ordered InAs<sub>0.25</sub>P<sub>0.75</sub> in Amm2
functional: r²SCAN+rVV10
D<sub>calc</sub>: 4.98 g/cc
energy above the lowest-energy combination of other phases: 4 meV/atom
atomization energy per atom: 3.39 eV atom⁻¹